Calculated properties

When the (11-20) face of ZnIn$_4$P$_4$S (R3m) (8.2 Å thick layer) is calculated with PBEsol, the ionization potential (IP) is 5.3 eV. When the (001) face of Rb$_2$K$_2$OBr$_2$ (I4/mmm) (8.6 Å thick layer) is calculated with HSE06, the ionization potential (IP) is 3.4 eV. When a (001)-oriented slab of CaO$_2$ (thickness ≈ 14 Å, Sr substituted for the outermost Ca) is calculated with HISS, the ionization potential (IP) is 4.6 eV. We ran HSE06 on the (11-20) surface of AcGaF6 (R-3m) (3.6 Å film) and found that its ionization potential (IP) is 10.4 eV. We ran r2SCAN+D3(BJ) on a sheet of HfSn4SSe9 (Cm) (1 layer) (remark: doubtful) and found that its ionization potential (IP) is 6.2 eV. When a 2D form of LiSnBr$_3$ (Cmc2$_1$) (1 ML) is calculated with HSE06, the ionization potential (IP) is 7.0 eV. We ran PBEsol on the (100) face of LiYS$_2$ (I4$_1$/amd) (10.8 Å thick layer) and found that its ionization potential (IP) is 5.4 eV. When the (11-20) surface of BaTlAs (P3m1) (11.5 Å film) is calculated with MGGAC, the ionization potential (IP) is 3.6 eV. We ran N12 on the (100) face of Sr$_2$CoTcO$_6$ (I4/m) (5.5 Å thick layer) (remark: not the ground state) and found that its ionization potential (IP) is 3.7 eV. We ran HSE06 on the (11-20) surface of AgCrTe2 (R-3m) (7.9 Å film) and found that its ionization potential (IP) is 5.4 eV. We ran LDA on the (010) surface of Pb3SeTe2 (Pmmn) (12.7 Å film) and found that its ionization potential (IP) is 4.8 eV. When the (001) face of RhAsS (P2$_1$3) (8.6 Å thick layer) is calculated with HSE06, the ionization potential (IP) is 5.3 eV. When the (11-20) face of CsKNa$_2$Te$_2$ (P-3m1) (10.7 Å thick layer) is calculated with PBEsol, the ionization potential (IP) is 3.9 eV. We ran r2SCAN on the (100) face of BaIn$_2$Te$_4$ (P4/nbm) (12.7 Å thick layer) and found that its ionization potential (IP) is 5.7 eV. We ran r2SCAN on the (010) surface of Li2PbGeS3Se (Cm) (18.4 Å film) and found that its ionization potential (IP) is 5.3 eV. When the (11-20) face of SrGeTeO$_6$ (P312) (7.6 Å thick layer) is calculated with r2SCAN, the ionization potential (IP) is 7.0 eV. When F incorporated on the Cl sublattice in a sheet of ZrSe$_2$Cl$_2$ (25% F-doped) is calculated with WC, the ionization potential (IP) is 5.8 eV. We ran PBEsol on the (110) face of M-YTaO$_4$ (4.7 Å thick layer) and found that its ionization potential (IP) is 6.4 eV. We ran TM on a sheet of Hf2Zr2SnS10 (C2/m) (1 layer) and found that its ionization potential (IP) is 6.6 eV. We ran r2SCAN on the (001) face of Rb$_2$SbF$_5$ (Cmcm) (10.2 Å thick layer) and found that its ionization potential (IP) is 6.4 eV. We ran LDA on the (001) face of BaCdS$_2$ (Pnma) (6.9 Å thick layer) and found that its ionization potential (IP) is 6.1 eV. When the (100) face of RbAg$_3$Se$_2$ (C2/m) (15.0 Å thick layer) is calculated with HSE06, the ionization potential (IP) is 4.3 eV. We ran r2SCAN+D3(BJ) on the (010) surface of YNbO4 (P2/c) (5.4 Å film) and found that its ionization potential (IP) is 7.3 eV. We ran HLE17 on the (010) face of NaC (Immm) (8.1 Å thick layer) and found that its ionization potential (IP) is 6.3 eV.